With r²SCAN+rVV10, we obtain for Cs<sub>2</sub>Pb<sub>2</sub>PaS<sub>6</sub> (space group C2/m, No. 12) a mean interband ε2 from 800 to 2500 nm of 1.4.